* Zr2Tl2Pb5C (P-3m1): r2SCAN energy width of the hyperbolic regime 0.00 eV, C* (CIE L*C*h) 3, CIELAB lightness 86, colour coordinate a* 1, b* component in CIE L*a*b* color space -3, minimum principal-axis plasma energy ħω_p,min 2.58 eV
* ordered LiMg0.5Cd0.5 (Fm-3m): r2SCAN energy width of the hyperbolic regime 0.00 eV, C* (CIE L*C*h) 8, CIELAB lightness 86, colour coordinate a* 1, b* component in CIE L*a*b* color space -8, minimum principal-axis plasma energy ħω_p,min 7.42 eV
* BiThTe (P4/nmm): r2SCAN energy width of the hyperbolic regime 0.83 eV, C* (CIE L*C*h) 7, CIELAB lightness 68, colour coordinate a* -2, b* component in CIE L*a*b* color space -7, minimum principal-axis plasma energy ħω_p,min 1.28 eV
* Sc2NH (R-3m): r2SCAN energy width of the hyperbolic regime 0.00 eV, C* (CIE L*C*h) 5, CIELAB lightness 62, colour coordinate a* -3, b* component in CIE L*a*b* color space -3, minimum principal-axis plasma energy ħω_p,min 2.98 eV
* LiIn3 (I4/mmm): r2SCAN energy width of the hyperbolic regime 0.00 eV, CIELAB lightness 94, minimum principal-axis plasma energy ħω_p,min 5.96 eV, plasmonic figure of merit −ε′/ε″ at 250 nm 2.83, T_vis (daylight, 10 nm thick film) 15 %, polarization contrast in reflectance at 250 nm 0 points
* PtSn4-type IrSn4: r2SCAN energy width of the hyperbolic regime 0.00 eV, C* (CIE L*C*h) 2, CIELAB lightness 81, colour coordinate a* -1, b* component in CIE L*a*b* color space -1, minimum principal-axis plasma energy ħω_p,min 3.90 eV
* KIn2Sn2 (I4/mmm): r2SCAN energy width of the hyperbolic regime 0.22 eV, C* (CIE L*C*h) 2, CIELAB lightness 83, colour coordinate a* -2, b* component in CIE L*a*b* color space 0.00, minimum principal-axis plasma energy ħω_p,min 1.88 eV
* BaMgHgP (P4/nmm): r²SCAN+rVV10 energy width of the hyperbolic regime 0.07 eV, C* (CIE L*C*h) 9, CIELAB lightness 66, colour coordinate a* -5, b* component in CIE L*a*b* color space 8, minimum principal-axis plasma energy ħω_p,min 0.86 eV
* PdAuTe4 (P2/m): r²SCAN+rVV10 energy width of the hyperbolic regime 0.00 eV, C* (CIE L*C*h) 3, CIELAB lightness 87, colour coordinate a* 0.00, b* component in CIE L*a*b* color space 3, minimum principal-axis plasma energy ħω_p,min 4.43 eV
* Ba7Ir12B12 (R-3m): r2SCAN energy width of the hyperbolic regime 0.00 eV, C* (CIE L*C*h) 1, CIELAB lightness 71, colour coordinate a* 0.00, b* component in CIE L*a*b* color space 1, minimum principal-axis plasma energy ħω_p,min 1.62 eV
* LiSr2Ge3 (Fmmm): r2SCAN energy width of the hyperbolic regime 0.00 eV, C* (CIE L*C*h) 1, CIELAB lightness 69, colour coordinate a* 1, b* component in CIE L*a*b* color space -1, flat-surface absorptance averaged over the solar spectrum 61 %
* Ca2Pd2Hg (Immm): r2SCAN energy width of the hyperbolic regime 0.00 eV, C* (CIE L*C*h) 10, CIELAB lightness 77, colour coordinate a* -1, b* component in CIE L*a*b* color space 10, minimum principal-axis plasma energy ħω_p,min 4.50 eV